First-principles data

When tetragonal intermetallic AgAu$_{6}$Bi (P4/mmm, No. 123) is calculated with r2SCAN, the L* is 86, the a* value is 2, the CIELAB b* is 7 and the chroma C* is 7. When V3W (P4/mmm) is calculated with r2SCAN, the L* is 79, the a* value is -1, the CIELAB b* is 2 and the chroma C* is 2. We ran r2SCAN on orthorhombic intermetallic Y$_{6}$Cu$_{2}$Ag (Immm, No. 71) and found that its L* is 79, its a* value is 0.00, its CIELAB b* is 2 and its chroma C* is 2. We ran r2SCAN on cubic intermetallic NbWZn$_{4}$ (F-43m, No. 216) and found that its L* is 77, its a* value is -1, its CIELAB b* is 0.00 and its chroma C* is 1. When tetragonal intermetallic Y$_{3}$Mg$_{4}$ (I4/mmm, No. 139) is calculated with r2SCAN, the L* is 80, the a* value is 0.00, the CIELAB b* is 3 and the chroma C* is 3. We ran r2SCAN on Ca2MgPd3Al4 (P-4m2) and found that its L* is 90, its a* value is -2, its CIELAB b* is 13 and its chroma C* is 13. We ran r2SCAN on orthorhombic intermetallic Ca$_{6}$Au$_{5}$ (Immm, No. 71) and found that its L* is 85, its a* value is 7, its CIELAB b* is 33 and its chroma C* is 34. When Dy3Zn11 (Immm) is calculated with r2SCAN, the L* is 80, the a* value is 4, the CIELAB b* is -1 and the chroma C* is 4. When tetragonal yttrium aluminum carbide Y$_{5}$Al$_{3}$C$_{4}$ (P4/mbm, No. 127) is calculated with r2SCAN, the L* is 70, the a* value is 0.00, the CIELAB b* is 4 and the chroma C* is 4. When C1b MnRhSb is calculated with r2SCAN, the L* is 68, the a* value is 0.00, the CIELAB b* is -8 and the chroma C* is 8. When rhombohedral scandium silver carbide Sc$_{2}$AgC (R-3m, No. 166) is calculated with r2SCAN, the L* is 73, the a* value is -1, the CIELAB b* is 7 and the chroma C* is 7. When orthorhombic strontium rhodium silicide Sr$_{2}$RhSi$_{3}$ (Fmmm, No. 69) is calculated with r2SCAN, the L* is 70, the a* value is 8, the CIELAB b* is 4 and the chroma C* is 9. We ran r2SCAN on tetragonal Y$_{2}$Sc$_{2}$Si$_{2}$C (I4/mmm, No. 139) and found that its L* is 75, its a* value is -1, its CIELAB b* is 6 and its chroma C* is 6. We ran r2SCAN on orthorhombic silver arsenide Ag$_{5}$As (Cmmm, No. 65) and found that its L* is 84, its a* value is -2, its CIELAB b* is 8 and its chroma C* is 8. When tetragonal intermetallic BaNiAl$_{6}$ (P4/mmm, No. 123) is calculated with r2SCAN, the L* is 77, the a* value is 0.00, the CIELAB b* is -6 and the chroma C* is 6. We ran r2SCAN on tetragonal intermetallic Ru$_{2}$HfAl (P4/mmm, No. 123) and found that its L* is 69, its a* value is -2, its CIELAB b* is -4 and its chroma C* is 5.